Computed values

BEEF-vdW predicts that tetragonal FePd2Au in P4/mmm (up-up-down spin configuration) has a total magnetic moment per atom of 0.30 μB per atom.
r2SCAN meta-GGA predicts that trigonal Fe3Pt2Ni5 in P3m1 has a total magnetic moment per atom of 1.26 μB per atom.